Computed values

Within GGA-PBEsol, SrAuS2 [C2/m, monoclinic] (remark: doubtful) is found to have a hole mass (harmonic mean over directions) of 0.754 m_e.